Computed values

Formula & System & Functional & Remark & Thermochemical threshold energy at 0 K [eV] \\
\hline
the gas-phase dissociative electron attachment e⁻ + aniline → C6H6N (SMILES [NH]c1ccccc1) + H⁻ & - & r²SCAN-D4//ωB97X-D3(BJ) & not checked against measurements & 3.03 \\
the gas-phase ion-pair formation e⁻ + Ni(CNMe) → Ni⁺ + CNMe⁻ (as loosely held pieces) + e⁻ & CNMe: methyl isocyanide & PBE0-D3(BJ)//ωB97X-D3(BJ) & not checked against measurements & 9.47 \\
electron-induced heterolytic cleavage of gas-phase FeF into the Fe cation and the F anion & - & CCSD(T)//ωB97X-D3(BJ) & not checked against measurements; a ground state's spin is unsure & 9.24 \\
gas-phase ion-pair formation e⁻ + EtCpH → EtCp⁺ + H⁻ + e⁻ & parent molecule: 1-ethylcyclopentadiene & B2GP-PLYP-D3(BJ)//ωB97X-D3(BJ) & not checked against measurements; a ground state's spin is unsure & 10.66 \\
gas-phase ion-pair formation e⁻ + BH2(NEtMe) → BH(NEtMe)⁺ + H⁻ + e⁻ & - & ωB97M-V//ωB97X-D3(BJ) & not checked against measurements & 9.89 \\
gas-phase DEA channel Si(SiH$_{3}$)Cl$_{2}$ + e⁻ → SiCl$_{2}$ + SiH$_{3}$⁻ & - & B2GP-PLYP-D3(BJ)//ωB97X-D3(BJ) & not checked against measurements & 0.34 \\
gas-phase dissociative ionization e⁻ + AlH(nPr) → AlH⁺ + nPr + 2 e⁻ & - & B2GP-PLYP-D3(BJ)//ωB97X-D3(BJ) & not checked against measurements & 9.86 \\
the gas-phase ion-pair formation e⁻ + RhCp(CO)(py) → RhCp(py)⁻ (rearranged) + CO⁺ + e⁻ & py: pyridine & r²SCAN-D4//ωB97X-D3(BJ) & not checked against measurements & 14.90 \\
gas-phase ion-pair formation e⁻ + c-C3F6O → C2F3O⁺ (SMILES F[C]1OC1(F)F) (rearranged) + CF3⁻ + e⁻ & parent molecule: hexafluoropropylene oxide & B2GP-PLYP-D3(BJ)//ωB97X-D3(BJ) & not checked against measurements & 10.24 \\
RuOCl + Cl⁺ + 2e⁻ channel in the electron ionization of gas-phase RuOCl$_{2}$ & - & r²SCAN-D4//ωB97X-D3(BJ) & not checked against measurements; a ground state's spin is unsure & 16.65 \\
Si(OH)$_{3}$ + F⁺ + 2e⁻ channel in the electron ionization of gas-phase SiF(OH)$_{3}$ & - & CCSD(T)//ωB97X-D3(BJ) & not checked against measurements & 24.43 \\
the gas-phase dissociative ionization e⁻ + BH2(OtBu) → BH2 + OtBu⁺ (rearranged) + 2 e⁻ & - & PBE0-D3(BJ)//ωB97X-D3(BJ) & not checked against measurements & 11.74 \\
the gas-phase ion-pair formation e⁻ + NiOBr → NiBr⁺ + O⁻ + e⁻ & - & ωB97M-V//ωB97X-D3(BJ) & not checked against measurements; unsure, as CCSD(T) disagrees; a ground state's spin is unsure & 10.67 \\
Br⁻ production by DEA to gas-phase InHBr$_{2}$ with InHBr as the neutral fragment & - & CCSD(T)//ωB97X-D3(BJ) & not checked against measurements & 0.13 \\
gas-phase DI channel e⁻ + InFI$_{2}$ → 2e⁻ + InFI⁺ + I & - & B2GP-PLYP-D3(BJ)//ωB97X-D3(BJ) & not checked against measurements & 10.60 \\
GeH⁻ + OH channel of dissociative attachment to GeH(OH) in the gas phase & - & CCSD(T)//ωB97X-D3(BJ) & not checked against measurements & 3.14 \\
the gas-phase ion-pair formation e⁻ + SnHCl → SnH⁺ + Cl⁻ + e⁻ & - & PBE0-D3(BJ)//ωB97X-D3(BJ) & not checked against measurements & 7.68 \\
gas-phase dissociative electron attachment e⁻ + Hf(NMe2)2(OiPr) → Hf(NMe2)(OiPr) + NMe2⁻ & - & r²SCAN-D4//ωB97X-D3(BJ) & not checked against measurements & 3.56 \\
O⁻ production by DEA to gas-phase GeOBr$_{2}$ with GeBr$_{2}$ as the neutral fragment & - & B2GP-PLYP-D3(BJ)//ωB97X-D3(BJ) & not checked against measurements & 2.06 \\
gas-phase DI channel e⁻ + C$_{6}$HF$_{5}$ → 2e⁻ + C$_{6}$F$_{5}$⁺ + H & parent molecule: pentafluorobenzene & r²SCAN-D4//ωB97X-D3(BJ) & a ground state's spin is unsure & 14.20 \\
gas-phase dissociative ionization e⁻ + BMe(OH)2 → BMe(OH) + OH⁺ + 2 e⁻ & - & r²SCAN-D4//ωB97X-D3(BJ) & not checked against measurements & 19.05 \\
TaF$_{2}$ + H⁺ + 2e⁻ channel in the electron ionization of gas-phase TaHF$_{2}$ & - & CCSD(T)//ωB97X-D3(BJ) & not checked against measurements; a ground state's spin is unsure & 16.73 \\
the gas-phase dissociative electron attachment e⁻ + tBu-dad → (CH3)3CNCHCHN + tBu⁻ & parent molecule: 1,4-di-tert-butyl-1,4-diazabutadiene & B2GP-PLYP-D3(BJ)//ωB97X-D3(BJ) & not checked against measurements & 3.33 \\
gas-phase dissociative ionization e⁻ + SiH2(OSiMe3) → SiH2⁺ + OSiMe3 + 2 e⁻ & - & ωB97M-V//ωB97X-D3(BJ) & not checked against measurements & 13.40 \\